DFT results

VASP (PBE) gives Cu on Pd(100) at −2% strain, at 290 K and 0.001 ML/s a terrace migration barrier of 0.631 eV, an E<sub>a</sub> for step descent of 0.490 eV, a log10(island count per cm2) of 12.78, a share of the seed surface remaining bare after 1 ML of growth of 1.25 % and a fraction of atoms exchanged into the seed layer of 0.0 %.